{"formula": "reaction Mo(acac)3(g) + 15/4 CH3OH(g) → Mo(s) + 39/4 CO(g) + 9 CH4(g)", "case": "acac: acetylacetonate", "xc": "rev-vdW-DF2", "remark": "this method missed its lab check, putting depositions too far uphill", "ZPE-uncorrected reaction energy (electronic energies only) [eV]": 6.88, "reaction Gibbs energy at 200 °C with all gaseous species at partial pressures of 1 bar [eV]": -4.20, "reaction Gibbs energy at 300 °C with all gaseous species at partial pressures of 1 bar [eV]": -6.24, "reaction Gibbs energy at 400 °C with all gaseous species at partial pressures of 1 bar [eV]": -8.25}